DFT results

Compound, Space group, System, Functional, Remark, Result
RuCuZn2, Fm-3m, "(110) surface, 6.2 Å film", PET-OMat-S (machine-learned potential), -, surface energy γ 1.44 J/m²
Y2GaTe, "C2/c, #15", "Si-on-Ga substitution (Si_Ga), 1/10 substitution", PBEsol, -, density of states within about 0.4 eV of the Fermi energy 0.584 states/eV per atom
UFe2B6, "Immm, #71", "C-on-B substitution (C_B) (3-fold site), 1/18 substitution", HSE06, -, density of states within about 0.4 eV of the Fermi energy 0.220 states/eV per atom; DOS spin polarization near E_F -15.06 %; net magnetic moment of the simulation cell (spin only) 13.78 Bohr magnetons; maximum local spin moment 1.653 Bohr magnetons
Ti2MoPd, "Fm-3m, #225", "neutral vacancy on the Pd sublattice (V_Pd), 32-atom supercell, referenced to the pure elements", HSE06, doubtful: it includes the strain energy of another functional's geometry, formation energy E_f 4.00 eV
trinickel aluminide, "Pmmn, #59", "(100) slab, d_slab = 4.0 Å", HSE06, -, density of states within about 0.2 eV of the Fermi energy 0.543 states/eV per atom
SrNi2F6, "P-31m, #162", "Cu-on-Ni substitution (Cu_Ni), 1/6 substitution", r2SCAN+rVV10, -, net magnetic moment of the simulation cell (spin only) 11 Bohr magnetons; maximum local spin moment 1.755 Bohr magnetons
CaIn3Bi2, "C2/c, #15", "(100) slab, d_slab = 10.6 Å", WC, -, work function Φ 4.00 eV
CdZnSeTe, "I2_12_12_1, #24", -, r2SCAN, -, a-axis length 6.142 Å; lattice parameter b 6.160 Å; c-axis length 12.08 Å
SrPt3Si2, P6/mmm, "Sn substituting for Si, 1 in 12", SOGGA, doubtful: it includes the strain energy of another functional's geometry, substitution energy E_sub 0.90 eV
HfFeAl5, "P4/mmm, #123", "Zn-on-Fe substitution (Zn_Fe), 1/4 substitution", mBEEF, -, density of states within about 0.4 eV of the Fermi energy 0.365 states/eV per atom
Mg4NiO5, "C2/m, #12", "(100) slab, d_slab = 12.8 Å", HISS, -, ionization energy 4.45 eV
Sc2ZrNiCu2Al3, "Amm2, #38", "neutral antisite Sc on the Cu sublattice (Sc_Cu), simulation box of 36 atoms", LDA, -, density of states within about 0.4 eV of the Fermi energy 0.726 states/eV per atom